Computed values

Crystal & Case & Method & Remark & Et − Ev (+1/0), In0.5Ga0.5As [eV] & Et − Ev (+1/-1), In0.5Ga0.5As [eV] \\
\hline
As vacancy with added NH near the interface of Al2O3 on As-terminated In0.5Ga0.5As(001) & 1.1 Å inside the In0.5Ga0.5As from interface 1, where its top As-terminated (001) surface meets Al2O3 & HSE & one site in one model; one charge is only metastable; includes a wider rearrangement of the stack; this method missed its lab check & 1.36 & 0.92 \\